Computed values

1. low-density SiO$_2$ glass, one Ar atom, at one cell's lowest site, centred 3.39 Å from the nearest atom of the undisturbed glass, closest contact Ar to O 3.40 Å: r2SCAN+rVV10 (remark: not checked against measurements; the glass is a bond-switching model) energy of solution from the gas phase (negative if energetically favourable) -0.22 eV, zero-point energy (ZPE) contribution to the energy of solution 0.01 eV
2. WN (Pm-3m), Ni substitutional on W: RPBE on r2SCAN geometries (remark: not checked against measurements) dissolution energy of Ni with elemental bulk Ni and W as reference states 2.31 eV
3. ZrO$_2$ with an amorphous structure, one H2O molecule, at one cell's lowest site, centred 1.54 Å from the nearest atom of the undisturbed glass, closest contact H to O 1.49 Å: r2SCAN on r2SCAN+rVV10 geometries (remark: not checked against measurements; a learned potential made the glass; bonds of the glass change; for the intact gas, which may also react with the glass) energy of solution from the gas phase (negative if energetically favourable) -0.53 eV
4. interstitial Ta in amorphous Ta$_{50}$C$_{25}$N$_{25}$, relaxed from the largest voids, mean over sites: RPBE on r2SCAN geometries (remark: not checked against measurements; a learned potential made the glass; the glass settled further at some sites) solution energy referenced to bulk Ta -0.19 eV
5. interstitial La in amorphous Ta$_2$O$_5$, charge +3, Fermi level at mid-gap, mean over cells' lowest sites: HSE06 on r2SCAN geometries (remark: not checked against measurements; a learned potential made the glass; the glass settled further in some cells) solution energy relative to an isolated La atom -12.01 eV
6. an extra Sb atom in amorphous SiO2, charge -1, Fermi level at mid-gap, mean over cells' lowest sites: DD-PBE0 on r2SCAN geometries (remark: not checked against measurements; a learned potential made the glass) solution energy relative to an isolated Sb atom 3.05 eV
7. AlN with an amorphous structure, one Ne atom, at one cell's lowest site, centred 2.34 Å from the nearest atom of the undisturbed glass, closest contact Ne to Al 2.41 Å: r2SCAN+rVV10 (remark: not checked against measurements; a learned potential made the glass) energy of solution from the gas phase (negative if energetically favourable) 1.16 eV, zero-point energy (ZPE) contribution to the energy of solution 0.05 eV
8. organosilicate glass (SiCOH) with CH2 as a quarter of its bridges (modelled as Si32C16O48H32), one NO molecule, at one cell's lowest site, centred 3.08 Å from the nearest atom of the undisturbed glass, closest contact N to O 2.88 Å: r2SCAN+rVV10 (remark: not checked against measurements; the glass is a bond-switching model; the search can miss sites where the gas takes an electron or reacts) energy of solution from the gas phase (negative if energetically favourable) -0.28 eV, zero-point energy (ZPE) contribution to the energy of solution 0.02 eV